Relaxed structures from a DFT study of Cu on Zn's site at the perfect screw dislocation in ZnS (F-43m)

They can include metastable forms and reference structures, such as a clean host or a free molecule. Learned potentials proposed many of the starting structures, and made any amorphous part.

The defect in the dipole's cell (CuS288Zn287, charge -1), relaxed in r2SCAN:
576
Lattice="20.1315 -18.6379 1.9058 19.5898 18.6379 -1.9058 0 0 15.2456" pbc="T T T"
Zn 24.959 6.649 -0.653
Zn 13.958 9.655 -0.686
Zn 27.165 9.739 -0.749
S 24.974 8.974 -0.604
S 13.951 11.986 -0.636
S 22.773 5.853 -0.538
Zn 18.363 6.626 -0.53
S 18.394 8.918 -0.54
Cu 20.556 9.704 -0.521
S 20.55 12 -0.392
Zn 16.155 12.759 -0.437
Zn 22.695 12.811 -0.429
S 16.102 15.092 -0.188
S 22.7 15.163 -0.202
Zn 18.288 15.893 -0.133
S 1.879 -0.385 0.167
Zn 37.177 0.347 0.248
Zn 4.057 0.42 0.22
S 34.989 -0.458 0.335
Zn 11.919 -2.744 0.398
S 8.47 -0.35 0.412
S 4.03 2.749 0.445
S 29.669 -3.431 0.544
Zn 32.724 3.446 0.636
Zn 6.221 3.535 0.619
Zn 30.496 0.354 0.745
S 6.225 5.865 0.666
Zn 29.66 -5.764 0.779
S 30.515 2.682 0.838
S 32.711 5.784 0.783
Zn 8.435 6.612 0.885
Zn 10.638 9.719 0.948
Zn 28.284 6.616 1.018
Zn 9.789 -5.766 1.126
S 10.656 2.682 1.065
S 12.851 5.785 1.121
S 28.29 8.95 1.127
Zn 10.636 0.354 1.158
S 26.081 5.868 1.237
S 15.055 8.889 1.235
S 7.593 -6.558 1.307
Zn 12.868 3.45 1.267
Zn 26.075 3.545 1.286
Zn 15.063 6.562 1.273
Zn 17.284 9.658 1.324
Zn 23.815 9.719 1.318
S 9.812 -3.432 1.361
S 17.287 2.683 1.443
S 19.475 5.818 1.378
Zn 21.665 6.665 1.367
S 21.651 8.956 1.356
S 23.859 12.066 1.448
Zn 31.787 -2.745 1.505
S 28.33 -0.35 1.495
S 23.889 2.749 1.46
Zn 19.48 3.501 1.488
S 17.254 11.998 1.464
Zn 19.464 12.784 1.481
Zn 5.286 -2.671 1.637
S 15.131 -0.457 1.569
S 21.74 -0.385 1.739
Zn 17.317 0.359 1.656
Zn 23.919 0.431 1.687
Zn 21.573 15.926 1.727
S 19.391 15.127 1.755
S 19.665 -3.511 2.059
Zn 15.258 -2.76 2.074
Zn 21.848 -2.7 2.079
S 5.17 -0.357 2.107
S 38.3 -0.418 2.124
Zn 0.764 0.384 2.095
S 26.284 -3.45 2.224
Zn 19.748 -15.16 2.321
S 17.519 -6.637 2.346
Zn 19.708 -5.837 2.287
S 13.087 -3.557 2.31
Zn 28.454 -2.62 2.296
Zn 33.845 0.308 2.29
Zn 7.338 0.448 2.32
S 17.555 -15.956 2.366
S 19.743 -12.826 2.428
Zn 21.938 -12.03 2.441
S 21.941 -9.696 2.424
Zn 17.523 -8.967 2.446
S 24.133 -6.571 2.359
Zn 15.324 -12.085 2.531
Zn 24.139 -8.904 2.492
Zn 26.336 -5.787 2.472
S 31.667 -0.519 2.5
S 33.83 2.653 2.509
S 7.336 2.768 2.536
S 15.327 -9.752 2.577
Zn 13.105 -5.872 2.552
S 28.561 -9.69 2.681
S 30.765 -6.583 2.731
Zn 31.602 6.582 2.716
Zn 29.395 3.484 2.789
S 9.542 5.818 2.821
Zn 10.898 -8.919 2.861
Zn 9.541 3.483 2.926
S 29.4 5.818 2.893
S 11.738 8.919 2.886
S 10.905 -6.583 2.985
Zn 11.751 6.584 2.998
Zn 13.955 9.659 3.121
Zn 27.176 9.741 3.061
Zn 32.976 -5.876 3.162
Zn 6.457 -5.795 3.243
S 11.808 -0.519 3.215
S 13.972 2.654 3.206
S 27.193 2.768 3.18
S 16.166 5.784 3.2
Zn 24.964 6.645 3.158
S 24.981 8.972 3.205
S 13.949 11.989 3.176
Zn 16.172 3.455 3.324
S 22.777 5.846 3.271
Zn 18.37 6.588 3.27
S 18.366 8.913 3.268
Zn 20.583 9.689 3.255
S 32.947 -3.557 3.405
Zn 8.588 -2.623 3.425
Zn 13.985 0.315 3.424
Zn 27.197 0.452 3.398
S 20.591 2.718 3.408
Zn 22.78 3.527 3.362
S 20.546 12.032 3.41
Zn 16.151 12.764 3.362
Zn 22.735 12.82 3.368
S 6.423 -3.45 3.493
Zn 35.124 -2.768 3.64
S 18.442 -0.418 3.593
S 25.028 -0.36 3.611
Zn 20.626 0.397 3.621
S 16.1 15.093 3.623
S 22.696 15.159 3.607
Zn 18.284 15.896 3.674
Zn 18.551 -2.733 3.942
S 16.372 -3.543 3.998
S 22.969 -3.477 4.015
S 1.879 -0.384 3.979
Zn 4.058 0.421 4.029
Zn 25.154 -2.663 4.081
S 34.99 -0.458 4.146
Zn 37.178 0.348 4.059
S 20.862 -15.921 4.214
S 20.821 -6.604 4.206
Zn 16.408 -5.866 4.248
Zn 23.015 -5.805 4.243
Zn 11.921 -2.743 4.209
S 8.471 -0.349 4.223
Zn 16.438 -15.194 4.294
Zn 23.052 -15.123 4.26
S 23.05 -12.791 4.349
Zn 18.63 -12.066 4.34
S 18.634 -9.732 4.349
Zn 20.829 -8.935 4.323
S 4.031 2.749 4.257
S 16.434 -12.858 4.42
S 25.251 -9.67 4.414
S 14.219 -6.651 4.446
S 27.454 -6.559 4.409
S 29.669 -3.431 4.355
Zn 32.724 3.446 4.447
Zn 6.221 3.536 4.43
Zn 25.248 -12.003 4.464
Zn 14.216 -8.979 4.496
S 6.225 5.866 4.478
Zn 27.458 -8.897 4.56
Zn 29.66 -5.764 4.59
Zn 30.496 0.354 4.556
S 30.515 2.682 4.649
S 32.711 5.784 4.594
S 12.011 -9.721 4.736
Zn 8.435 6.613 4.697
Zn 28.288 6.615 4.829
Zn 10.636 9.72 4.76
Zn 9.79 -5.765 4.937
S 10.657 2.683 4.877
S 12.853 5.786 4.932
S 28.292 8.95 4.939
Zn 10.636 0.355 4.969
S 26.084 5.866 5.048
S 15.057 8.889 5.044
S 7.593 -6.557 5.117
Zn 12.869 3.451 5.079
Zn 26.077 3.542 5.097
Zn 15.063 6.559 5.088
Zn 23.861 9.73 5.125
S 9.812 -3.43 5.173
S 19.473 5.817 5.193
Zn 21.671 6.619 5.176
S 21.667 8.946 5.196
Zn 17.265 9.67 5.165
Zn 31.786 -2.744 5.316
S 28.33 -0.35 5.306
S 17.286 2.684 5.255
S 23.89 2.748 5.273
Zn 19.481 3.491 5.3
S 17.247 12.002 5.275
S 23.859 12.068 5.261
Zn 19.444 12.792 5.323
Zn 5.287 -2.672 5.445
S 15.131 -0.456 5.38
Zn 17.317 0.358 5.467
Zn 23.919 0.429 5.5
Zn 21.575 15.927 5.54
S 21.74 -0.385 5.551
S 19.391 15.126 5.562
S 19.665 -3.511 5.871
Zn 15.258 -2.76 5.885
Zn 21.848 -2.7 5.89
S 5.168 -0.36 5.918
S 38.3 -0.418 5.936
Zn 0.764 0.385 5.905
S 26.283 -3.45 6.035
Zn 19.748 -15.16 6.132
Zn 19.708 -5.837 6.099
S 13.087 -3.556 6.122
Zn 28.454 -2.62 6.107
Zn 33.845 0.309 6.1
Zn 7.337 0.447 6.131
S 17.555 -15.956 6.178
S 19.743 -12.826 6.239
S 21.941 -9.696 6.236
S 17.519 -6.637 6.158
S 24.133 -6.571 6.17
Zn 15.324 -12.085 6.342
Zn 21.938 -12.03 6.252
Zn 17.523 -8.967 6.257
Zn 24.139 -8.904 6.303
Zn 26.336 -5.787 6.283
S 31.666 -0.519 6.311
S 33.829 2.653 6.32
S 7.336 2.767 6.348
S 15.327 -9.752 6.388
Zn 13.105 -5.872 6.363
S 28.561 -9.689 6.493
S 30.764 -6.583 6.542
Zn 31.604 6.582 6.527
Zn 29.396 3.483 6.6
S 9.542 5.818 6.632
Zn 10.9 -8.919 6.672
Zn 9.541 3.482 6.738
S 29.401 5.818 6.705
S 11.74 8.919 6.696
S 10.905 -6.583 6.796
Zn 11.751 6.583 6.811
Zn 13.955 9.659 6.937
Zn 27.18 9.74 6.872
Zn 32.973 -5.874 6.974
S 11.808 -0.519 7.027
S 13.971 2.655 7.018
S 27.194 2.767 6.992
S 16.165 5.784 7.013
Zn 24.972 6.639 6.969
S 24.98 8.97 7.017
S 13.947 11.988 6.987
Zn 6.466 -5.793 7.054
Zn 16.171 3.453 7.139
S 22.778 5.849 7.084
Zn 18.367 6.581 7.093
S 18.361 8.911 7.084
Zn 20.562 9.701 7.109
S 32.945 -3.556 7.217
Zn 8.588 -2.623 7.235
Zn 13.984 0.314 7.236
Zn 27.198 0.451 7.209
S 20.591 2.719 7.221
Zn 22.781 3.524 7.174
S 20.546 12.036 7.226
Zn 16.145 12.767 7.185
Zn 22.74 12.824 7.191
S 6.421 -3.45 7.304
S 18.442 -0.417 7.404
S 25.028 -0.361 7.423
Zn 20.626 0.396 7.434
S 16.099 15.095 7.434
S 22.695 15.159 7.419
Zn 35.122 -2.767 7.451
Zn 18.282 15.896 7.49
S 16.373 -3.543 7.81
S 22.969 -3.477 7.826
Zn 18.551 -2.732 7.754
S 1.879 -0.386 7.79
Zn 4.058 0.42 7.84
Zn 25.154 -2.664 7.893
Zn 37.176 0.349 7.87
S 20.862 -15.922 8.025
S 20.821 -6.604 8.017
Zn 11.92 -2.743 8.021
S 34.989 -0.458 7.958
S 8.47 -0.35 8.035
Zn 16.437 -15.194 8.105
Zn 23.052 -15.123 8.071
Zn 20.829 -8.936 8.134
Zn 16.408 -5.866 8.059
Zn 23.015 -5.805 8.054
S 4.03 2.748 8.068
S 16.434 -12.857 8.231
S 23.049 -12.791 8.161
Zn 18.63 -12.066 8.152
S 18.634 -9.732 8.161
S 25.251 -9.67 8.226
S 27.453 -6.559 8.221
S 29.669 -3.43 8.167
Zn 6.221 3.535 8.242
Zn 25.247 -12.003 8.275
Zn 14.217 -8.978 8.307
S 14.22 -6.651 8.258
Zn 32.724 3.446 8.258
S 6.225 5.865 8.289
Zn 27.457 -8.897 8.371
Zn 29.659 -5.763 8.402
Zn 30.496 0.355 8.368
S 32.711 5.785 8.406
S 12.012 -9.721 8.547
S 30.515 2.682 8.461
Zn 8.435 6.612 8.509
Zn 28.288 6.614 8.641
Zn 10.636 9.719 8.572
Zn 9.791 -5.766 8.748
S 10.657 2.682 8.688
S 12.853 5.786 8.744
S 28.292 8.949 8.75
Zn 10.636 0.355 8.781
S 7.592 -6.559 8.929
Zn 12.868 3.45 8.892
Zn 26.077 3.541 8.909
S 26.085 5.866 8.86
Zn 15.062 6.558 8.906
S 15.057 8.888 8.856
Zn 23.861 9.728 8.946
S 9.811 -3.431 8.983
S 19.472 5.817 9.008
Zn 21.671 6.618 8.997
S 21.667 8.944 9.007
Zn 17.264 9.668 8.998
Zn 31.785 -2.744 9.128
S 28.33 -0.35 9.118
S 17.286 2.684 9.067
S 23.89 2.748 9.083
Zn 19.48 3.491 9.116
S 17.246 12.002 9.087
S 23.859 12.066 9.076
S 15.131 -0.457 9.192
Zn 19.443 12.79 9.156
Zn 5.288 -2.672 9.259
Zn 17.317 0.357 9.28
Zn 23.919 0.428 9.311
S 21.74 -0.385 9.362
S 19.391 15.126 9.374
Zn 21.575 15.926 9.358
S 19.665 -3.511 9.682
Zn 15.257 -2.76 9.697
Zn 21.848 -2.7 9.702
S 5.167 -0.361 9.729
S 38.3 -0.419 9.746
Zn 0.764 0.384 9.718
S 26.283 -3.45 9.847
Zn 19.748 -15.16 9.943
Zn 19.708 -5.837 9.91
S 13.087 -3.557 9.933
Zn 28.454 -2.62 9.92
Zn 33.844 0.31 9.912
Zn 7.337 0.446 9.943
S 17.555 -15.956 9.99
S 21.941 -9.697 10.047
S 17.519 -6.637 9.969
S 24.133 -6.571 9.982
S 19.743 -12.826 10.051
Zn 21.938 -12.03 10.064
Zn 17.523 -8.967 10.069
Zn 24.139 -8.904 10.115
Zn 26.336 -5.787 10.095
S 31.666 -0.519 10.122
S 33.829 2.653 10.132
Zn 15.324 -12.085 10.153
S 15.327 -9.752 10.2
Zn 13.105 -5.872 10.175
S 7.335 2.767 10.159
S 28.561 -9.69 10.304
Zn 31.602 6.582 10.339
S 30.764 -6.583 10.353
Zn 29.395 3.484 10.413
S 9.541 5.817 10.443
Zn 10.901 -8.92 10.484
Zn 9.54 3.482 10.549
S 29.4 5.818 10.518
S 11.739 8.918 10.506
S 10.905 -6.584 10.608
Zn 11.75 6.583 10.623
Zn 27.176 9.739 10.685
Zn 32.973 -5.874 10.789
S 11.807 -0.519 10.838
S 13.971 2.654 10.829
S 27.194 2.768 10.804
S 16.166 5.783 10.826
Zn 24.966 6.643 10.781
S 24.983 8.97 10.829
Zn 13.954 9.658 10.753
S 13.949 11.988 10.798
Zn 6.466 -5.794 10.87
S 22.778 5.846 10.896
Zn 18.37 6.587 10.916
S 18.364 8.912 10.9
S 32.945 -3.556 11.028
Zn 8.587 -2.624 11.048
Zn 13.984 0.314 11.048
Zn 27.197 0.452 11.021
S 20.591 2.718 11.033
Zn 16.171 3.454 10.953
Zn 22.78 3.527 10.986
Zn 20.58 9.686 10.963
S 20.546 12.031 11.042
Zn 16.149 12.762 11.007
Zn 22.734 12.817 11.014
S 6.421 -3.452 11.116
S 18.442 -0.418 11.216
S 25.028 -0.36 11.235
Zn 20.625 0.396 11.246
S 16.099 15.094 11.245
S 22.695 15.158 11.233
Zn 35.121 -2.767 11.266
Zn 18.283 15.895 11.306
S 16.372 -3.544 11.621
S 22.969 -3.477 11.638
Zn 18.551 -2.733 11.565
S 1.878 -0.387 11.601
Zn 25.153 -2.663 11.704
Zn 37.176 0.349 11.682
Zn 4.057 0.42 11.654
S 20.861 -15.922 11.836
S 20.821 -6.604 11.829
Zn 11.92 -2.744 11.832
S 34.989 -0.457 11.769
S 8.469 -0.35 11.846
Zn 16.437 -15.193 11.917
Zn 23.052 -15.124 11.883
Zn 20.829 -8.935 11.946
Zn 16.408 -5.866 11.871
Zn 23.015 -5.805 11.866
S 4.03 2.748 11.879
S 16.433 -12.857 12.043
S 23.049 -12.791 11.972
Zn 18.63 -12.066 11.963
S 18.634 -9.732 11.972
S 25.251 -9.67 12.037
S 27.454 -6.559 12.032
S 29.669 -3.431 11.979
Zn 25.247 -12.003 12.087
Zn 14.216 -8.979 12.119
S 14.219 -6.651 12.069
Zn 32.723 3.446 12.07
Zn 6.22 3.535 12.053
S 6.225 5.865 12.101
Zn 27.458 -8.897 12.183
Zn 29.66 -5.764 12.214
Zn 30.496 0.355 12.18
S 32.711 5.784 12.217
S 30.514 2.682 12.273
Zn 8.435 6.612 12.32
S 12.011 -9.721 12.36
Zn 10.638 9.718 12.384
S 10.656 2.681 12.5
Zn 28.284 6.616 12.454
Zn 9.79 -5.766 12.561
Zn 10.636 0.354 12.593
S 12.851 5.784 12.555
S 28.29 8.95 12.564
S 7.593 -6.559 12.742
Zn 12.868 3.45 12.703
Zn 26.075 3.545 12.721
S 26.082 5.868 12.673
Zn 15.062 6.56 12.719
S 15.055 8.887 12.664
S 9.812 -3.432 12.795
S 19.475 5.818 12.822
Zn 21.667 6.662 12.806
S 21.655 8.954 12.848
Zn 17.279 9.653 12.841
Zn 23.818 9.716 12.755
Zn 31.786 -2.745 12.941
S 28.329 -0.35 12.93
S 17.287 2.682 12.878
S 23.889 2.75 12.896
Zn 19.48 3.501 12.927
S 17.251 11.997 12.898
S 23.858 12.062 12.891
S 15.131 -0.458 13.003
Zn 19.46 12.773 12.997
Zn 5.285 -2.673 13.074
Zn 17.317 0.358 13.091
Zn 23.918 0.431 13.123
S 21.74 -0.385 13.174
S 19.39 15.127 13.184
Zn 21.571 15.923 13.173
S 19.665 -3.511 13.493
Zn 15.257 -2.761 13.508
Zn 21.848 -2.7 13.513
S 5.167 -0.361 13.542
Zn 0.764 0.384 13.531
S 38.299 -0.417 13.556
Zn 19.708 -5.837 13.722
S 13.087 -3.557 13.745
S 26.283 -3.45 13.659
Zn 28.454 -2.62 13.731
Zn 33.845 0.309 13.724
S 17.555 -15.955 13.8
Zn 19.748 -15.16 13.755
S 17.519 -6.637 13.781
S 24.133 -6.571 13.793
Zn 7.336 0.446 13.755
S 19.743 -12.826 13.862
Zn 21.938 -12.03 13.875
S 21.941 -9.697 13.858
Zn 17.523 -8.967 13.88
Zn 24.139 -8.904 13.926
Zn 26.336 -5.787 13.906
S 31.666 -0.519 13.934
S 33.829 2.653 13.943
Zn 15.324 -12.085 13.965
S 15.327 -9.752 14.011
Zn 13.104 -5.872 13.986
S 7.335 2.766 13.971
S 28.561 -9.69 14.115
S 30.765 -6.584 14.165
Zn 29.395 3.485 14.224
Zn 31.602 6.582 14.15
Zn 10.898 -8.92 14.296
S 9.541 5.817 14.255
S 29.399 5.819 14.329
S 11.739 8.918 14.319
S 10.905 -6.584 14.419
Zn 9.54 3.482 14.361
Zn 11.751 6.583 14.433
Zn 32.975 -5.876 14.6
S 11.807 -0.52 14.649
S 13.97 2.651 14.64
S 27.193 2.768 14.615
S 16.164 5.778 14.635
Zn 6.455 -5.797 14.682
S 32.947 -3.557 14.839
Zn 27.197 0.453 14.832
S 20.591 2.718 14.843
Zn 16.17 3.455 14.761
Zn 22.777 3.537 14.797
S 6.423 -3.452 14.928
Zn 8.586 -2.624 14.86
Zn 13.984 0.313 14.859
S 18.442 -0.418 15.027
S 25.028 -0.36 15.046
Zn 35.124 -2.769 15.078
Zn 20.626 0.398 15.056
S 16.372 -3.544 15.433
S 22.969 -3.477 15.449
Zn 18.551 -2.733 15.377
Zn 25.153 -2.663 15.515
S 20.861 -15.922 15.647
S 20.821 -6.604 15.64
Zn 16.437 -15.194 15.728
Zn 23.051 -15.124 15.694
Zn 16.408 -5.866 15.682
Zn 23.015 -5.805 15.677
S 23.05 -12.791 15.783
Zn 18.63 -12.066 15.774
S 18.634 -9.732 15.783
S 25.251 -9.67 15.848
Zn 20.829 -8.936 15.757
S 27.454 -6.559 15.844
S 16.434 -12.857 15.854
Zn 25.248 -12.003 15.898
Zn 14.216 -8.979 15.931
S 14.219 -6.651 15.881
Zn 27.459 -8.897 15.994
S 12.011 -9.721 16.171
